1. wurtzite GaN with Be on 4.17% of the cation sites and Ge on 4.17% of the cation sites, stress-free, one quasi-random Ga44Be2Ge2N48 cell: r²SCAN+rVV10 mean in-plane Born effective charge of Ga (plane normal to c) 2.63 e, Z*33(Ga), mean, with axis 3 along c 2.76 e, mean in-plane Born effective charge of Be (plane normal to c) 1.86 e, Z*33(Be), mean, with axis 3 along c 1.95 e, mean in-plane Born effective charge of Ge (plane normal to c) 3.06 e, Z*33(Ge), mean, with axis 3 along c 3.17 e
2. Hf_Si close to the HfO2–Si(001) interface, 2.7 Å into the Si from interface 2, the lower (001) face of Si against HfO2, at a site bonded to 4 Si: HSE06 (remark: one site in one model; one charge is only metastable; includes a wider rearrangement of the stack; not converged with the cell's size; its depth differs with its charge; includes rebonding) optical (vertical) transition level ε_opt(+2→+1) above the valence band edge of Si 0.45 eV, lattice relaxation energy following the vertical +2 → +1 transition 0.66 eV, mass-weighted structural difference between the equilibrium geometries in charge states +2 and +1 24.1 amu^½ Å
3. OH-treated Ga dangling bond (N3 back-bonded) near the Si3N4/GaN interface on the polar faces, 0.6 Å into the GaN from interface 1, the Ga face, (0001), of GaN against Si3N4: HSE06 (remark: one site in one model; the site was built around H, so may be tight; a lower structure may be missing; its depth differs with its charge; not checked against measurements) Eb (positive if bound) relative to an isolated OH radical at fixed charge 0 4.33 eV, OH dissociation energy to the free OH radical, Fermi level at the valence-band edge of GaN 1.77 eV, binding energy of OH relative to the free radical (positive = bound), Fermi energy at the GaN gap centre 3.37 eV, Eb (positive = bound) vs. free OH radical, EF = E_CBM of GaN 4.23 eV
4. Si_2O≡Si• center near the interface in model 2 of HfO2/SiO2 on Si(001), 0.5 Å into the Si from interface 4, the lower (001) face of Si against SiO2, total charge 0, reaction: Si-H → H in one of that atom's back bonds: RPBE (remark: one path at one site in one model; the same calculation in HSE06 missed its lab check) forward energy barrier 1.81 eV, reverse barrier 0.08 eV, reaction energy (negative = exothermic) 1.74 eV
5. initially clean m-ZrO2(001) after O → 2 Br exchange at 2.8 O/nm² (rearranged structure), removal of one surface atom as ZrBr4(g), 1.07 nm² cell: RPBE//r²SCAN+rVV10 (remark: not checked against measurements; a rebuilt layer, which a real surface needn't reach; an upper bound) removal energy at the easiest site found, with any ligands taken from the surface 1.26 eV
6. amorphous oxide with a metal composition of In:Ga:Zn = 1:3:2, O atom (bonded to 1 In and 2 Ga; 2.75 Å from the defect) at an O vacancy (charge 0; the missing O was bonded to 2 Ga and 2 Zn; nearest metals Zn at 1.5 Å, Ga at 1.5 Å, Zn at 2.3 Å, Ga at 2.3 Å and Ga at 3.5 Å): LAK on r²SCAN geometries (remark: such values missed their lab check; a learned potential made the glass) oxygen-17 quadrupolar coupling C_Q 4.50 MHz
7. monoclinic HfO2, Lu_Hf–Ta_Hf pair, in its lowest form at each charge: HSE06 (remark: the supercell may bias an open shell's anisotropy; not checked against measurements) lowest principal value of the elastic dipole tensor for q = -1, EF = E_VBM (positive = expansive) 1.9 eV, intermediate principal double-force moment of the defect (elastic dipole, positive = expansive), charge -1, Fermi level at the top of the valence band 3.2 eV, P_max(q = -1, EF = E_VBM), largest eigenvalue of the elastic dipole tensor (positive = expansion) 7.4 eV
8. near-interface trivalent silicon (two Si back bonds, one O back bond), Al2O3 on Si(001), 0.6 Å into the Si from interface 2, the lower (001) face of Si against Al2O3, total charge 0, reaction: Si-H + H′2 → Si-H′ + HH′: HSE06 (remark: one path at one site in one model; this method missed its lab check) forward energy barrier 2.04 eV, reverse barrier 2.06 eV, reaction energy (negative = exothermic) -0.02 eV
9. cubic diamond (C), Be_C, charge +1, 3 unpaired electrons: PBEsol (remark: from a small supercell, whose images affect the defect strongly) nearest-neighbor Be–C distance 1.69 angstrom, bond-stretching force constant k between Be and its nearest C neighbor 13.8 eV/Å², beryllium–carbon separation for the 2nd through 4th closest neighboring carbon atoms 1.70 angstrom, bond-stretching force constant between beryllium and each of its 2nd to 4th closest carbon atoms 10.7 eV/Å²
10. amorphous oxide with a metal composition of In:Ga:Zn = 2:1:3, In atom (bonded to 5 O; to 4 O without the defect; 3.38 Å from the defect) at an O vacancy holding two H (charge 0; as two H on metals; the missing O was bonded to 3 In and 1 Zn; nearest metals In at 2.0 Å, In at 2.1 Å, Zn at 2.5 Å, In at 2.6 Å and Zn at 3.2 Å): LAK on r²SCAN geometries (remark: such values missed their lab check, which had only other elements; a learned potential made the glass) ¹¹⁵In quadrupolar coupling constant C_Q -198 MHz
11. near-interface O_C in SiO2/4H-SiC (polar faces), 0.1 Å into the amorphous SiO2 from interface 2, the C face, (000-1), of 4H-SiC against SiO2, at a site bonded to 4 Si: HSE06 (remark: one site in one model; shallow levels aren't counted) trap charge state in equilibrium with EF at Ev of 4H-SiC 2 e, most stable charge state when EF lies at the CBM of 4H-SiC 0.00 e
12. amorphous oxide with a metal composition of In:Ga:Zn = 2:1:2, O atom (bonded to 2 In, 1 Ga and 1 Zn; 3.18 Å from the defect) at interstitial H (charge -1; as a hydroxyl; nearest metals In at 2.6 Å, Zn at 2.6 Å, Zn at 2.6 Å, In at 2.7 Å and In at 2.8 Å): LAK on r²SCAN geometries (remark: such values missed their lab check; a learned potential made the glass; it may ionize in a larger cell; metals trap two of the electrons, and in HSE06 such forms are almost never as stable as charge +1) oxygen-17 quadrupolar coupling C_Q -3.52 MHz
13. wurtzite AlN with Sr on 4.17% of the cation sites and Ge on 4.17% of the cation sites, stress-free, one quasi-random Al44Sr2Ge2N48 cell, uniform polarization reversal through the layered hexagonal structure: LDA (remark: the same calculation in r2SCAN+rVV10 missed its lab check; real films switch at far lower fields) intrinsic coercive field for forward switching, from the steepest slope of the energy path 31.0 MV/cm, intrinsic Ec from the steepest slope of the path (backward) 31.6 MV/cm
14. amorphous oxide with a metal composition of In:Ga:Zn = 1:2:1, O atom (bonded to 2 Ga and 1 Zn; 2.76 Å from the defect) at an O vacancy holding one H (charge -1; as H on metal; the missing O was bonded to 1 In, 1 Ga and 1 Zn; nearest metals In at 1.6 Å, Zn at 1.9 Å, Ga at 2.1 Å, Ga at 3.1 Å and Ga at 3.3 Å): LAK on r²SCAN geometries (remark: such values missed their lab check; a learned potential made the glass; it may ionize in a larger cell; metals trap two of the electrons, and in HSE06 such forms are almost never as stable as charge +1; includes a lasting rearrangement of the glass) oxygen-17 quadrupolar coupling C_Q 4.48 MHz
15. Y2O3(111) (bixbyite, clean surface), surface Y atom (bonded to 5 O, and to F of the adsorbate; 1.2 Å below the adsorbate-free surface's top heavy atom) beside reacted hexafluoroacetylacetone (enol) (split into C5HF6O2 (on Y) and H (on O)), coverage 0.52 per nm²: HSE06 ΔSCF on r²SCAN+rVV10 geometries (remark: its lab check passed, but had no case like this; other products may be lower; less sure for a transition metal in a compound) EB(Y 3d5/2) − EB(substrate Y 3d5/2) 0.25 eV
16. zinc-blende Si0.5Ge0.5, Ag_Si, an ordered alloy, net spin 2 μB at charge +1 and 1 μB at charge 0: HSE06 (remark: the spin is unsure) generalised configuration coordinate offset ΔQ between the +1 and 0 charge states 1.55 amu^½ Å, largest atom displacement on changing charge state, +1/0 0.07 angstrom
17. ZrSiO4 in I41/amd, vacancy of O next to a vacancy of O, charge +1, spin 1/2, about C2v symmetry, nucleus: Zr with 6 O at 2.11 to 2.23 Å, 2.95 Å from the atom with the most spin: DD-PBE0 on HSE06 geometries (remark: hardly checked against measurements for such a metal; the orbital term is left out, and may be large; the isotropic part lacks core polarization) Zr-91 spin-dipolar hyperfine constant A_dip (A∥ = A_iso + 2A_dip) -4.31 MHz
18. wurtzite ZnO in P63mc, Ag on Zn's site next to Si on Zn's site, in its lowest form at each charge: HSE06 (remark: not checked against measurements) lowest principal value of the elastic dipole tensor for q = +1, EF = E_VBM (positive = expansive) 4.2 eV, intermediate principal double-force moment of the defect (elastic dipole, positive = expansive), charge +1, Fermi level at the top of the valence band 4.8 eV, P_max(q = +1, EF = E_VBM), largest eigenvalue of the elastic dipole tensor (positive = expansion) 7.4 eV
19. Ca-substituted polar orthorhombic Hf0.75Zr0.25O2 with Ca on 3.12% of cation sites and 1.56% of the O sites vacant to compensate it, stress-free, one quasi-random Hf23Zr8CaO63 cell, single domain, axis 1 the long one and 3 along the polarization as counted from fluorite: HSE06 (remark: not checked against measurements) piezoelectric coefficient d33 -1.4 pm/V, piezoelectric coefficient d31 -3.3 pm/V, piezoelectric coefficient d32 -2.1 pm/V, piezoelectric coefficient d15 -3.3 pm/V, piezoelectric coefficient d24 5.7 pm/V, d33,f (clamped film, along c) -2.92 pm/V
20. single silver adatom at the B-type step edge, with its triangular microfacet, on rhenium (0001): PBEsol (remark: the same calculation in r2SCAN+rVV10 missed its lab check on metal adatoms) E_ads at the step foot (vs. free atom, negative = bound) -3.347 eV
21. amorphous Ga-Zn oxide (Ga:Zn = 5:1), O atom (bonded to 3 Ga at 1.89 to 1.96 Å) (the lower in coupling of 2 such), defect-free, quenched sample 4: LAK on r²SCAN geometries (remark: such values missed their lab check; a learned potential made the glass) oxygen-17 quadrupolar coupling C_Q 3.87 MHz
22. the gas-phase insertion RhCl3 + GeH2 → Rh(GeH2Cl)Cl2: r²SCAN-D4//ωB97X-D3(BJ) (remark: the same calculation in ωB97M-V missed its lab check on transition metals' reaction enthalpies; a ground state's spin is unsure) ΔH_rxn at 298 K -341.5 kJ/mol
23. diamond-cubic Ge, C_Ge–S_Ge pair, net spin 1 μB at charge +1 and 0 μB at charge 0: DD-r²SCAN charge-state transition level (0/1+) referenced to the VBM 0.24 eV, charge-state transition level (0/1+) under the CBM 0.46 eV
24. β-Ga2O3 in C2/m, Ir on Ga's site, charge +1, spin 1/2, on the Ga site with 6 O at a mean 2.00 Å, about Cs symmetry, nucleus: O with 3 Ga at 1.91 to 2.14 Å and 1 Ir at 1.99 Å, 1.99 Å from the atom with the most spin: PBEsol on HSE06 geometries isotropic ¹⁷O hyperfine constant A_iso -0.95 MHz, anisotropic ¹⁷O hyperfine coupling constant b (A∥ = a + 2b) -5.32 MHz, ¹⁷O quadrupolar coupling constant CQ 3.36 MHz, ∫(ρ↑ − ρ↓) dV over the atom's Voronoi cell 0.034 electrons
25. a free-standing (112) film of 8 cation layers cut from tetragonal (P42/nmc) Hf0.5Zr0.5O2, indexed on a 3.6 × 3.6 × 5.2 Å cell, Hf and Zr in alternate planes, with 3 × (O replaced by NH) on each face per 37 Å² cell: r²SCAN on r²SCAN+rVV10 geometries (remark: not checked against measurements; it may have no barrier to the lower form; only metastable) specific surface energy (mean of both faces, relative to the crystal and free NH3 and H2O at 0 K) 2.88 J m⁻², excess energy over the bulk monoclinic (P21/c) polymorph and free NH3 and H2O molecules at 0 K 938.2 meV per cation
26. Mg1 O1 in Fm-3m, Re_Mg, charge +1, spin 1, about D4h symmetry, nucleus: O with 5 Mg at 2.10 to 2.13 Å and 1 Re at 2.13 Å, 2.13 Å from the atom with the most spin, mean of 4 alike: r²SCAN on HSE06 geometries ¹⁷O quadrupolar coupling constant CQ -3.20 MHz, ∫(ρ↑ − ρ↓) dV over the atom's Voronoi cell 0.047 electrons
27. α-cristobalite SiO2(101) with 4.9 single silanols per nm², reaction O-AlBr2* + NH3 → O-AlBr(NH2)* + HBr (co-reactant's ligand exchange; following O-H* + AlBr3 → O-AlBr2* + HBr; the grafted Al is bonded to one O and one OH of the surface), 1.63 nm² cell: r²SCAN+rVV10 (remark: not checked against measurements; includes a rearrangement of the surface) initial-state adsorption energy ΔE_ads (negative if energetically favourable) -1.22 eV
28. silicon–carbon bond rupture by F⁻ together with NH4⁺ in water for the Si(OH)2F–CH3 cluster representing a low-k organosilicate, 3 further explicit waters, etchant at 1 mol/L, its parts already together, associative path: r²SCAN-D4/SMD//B3LYP-D4 (remark: this method missed its lab check) Gibbs free energy of association of the separated reactants into the reactant complex at 25 °C 3.6 kJ/mol, free energy of the Si–F bond-forming transition state TS1 relative to the isolated reactants at 25 °C 31.0 kJ/mol, relative Gibbs energy of the intermediate adduct (25 °C, separated reactants taken as zero) 18.8 kJ/mol, G_rel(TS2) at 25 °C (Si–C bond rupture and H transfer, separated reactants = 0) 153.4 kJ/mol, G_rel of the product complex (25 °C, reference: infinitely separated reactants) -90.1 kJ/mol
29. reaction HI* → H* + I* on Rh(111) precovered with 1.9 (MeCp) per nm², 1.57 nm² cell: optB88-vdW//rev-vdW-DF2 (remark: the same calculation in rev-vdW-DF2 missed its lab check on clean surfaces' barriers; the saddle is mainly another motion than the bond's breaking) ETS − E(separately adsorbed products) 2.04 eV
30. alpha-Al2O3 in R-3c, C on Al's site next to La on Al's site, charge 0, C1 symmetry, local vibrational mode: the 2nd highest of 3: PBEsol at r²SCAN's lattice (remark: its lab check passed, but had no case like this) vibrational frequency in the harmonic approximation 1141 cm-1
31. Ca,Ta-codoped polar orthorhombic HfO2 (Pca2₁) with 6.25% Ca and 12.5% Ta on the cation sites, stress-free, one quasi-random Hf26Ta4Ca2O64 cell, uniform polarization reversal with the polar and spacer layers swapping roles: LDA (remark: not checked against measurements) relative energy of the reversed state (initial state = 0, dopants not redistributed) 3.9 meV per formula unit, Psp (half the switching charge along c) 56.3 μC/cm²
32. free-standing HfO2 slab (parent phase: monoclinic P21/c, orientation: (-111), cation layers: 6), bare, doped with 2 Dy for Hf and 1 O vacancy per 44 Å² cell, dopants in the second cation layer: r²SCAN+rVV10 (remark: not checked against measurements; includes a move of the O vacancy to the surface) shortest Dy–V_O distance 4.53 angstrom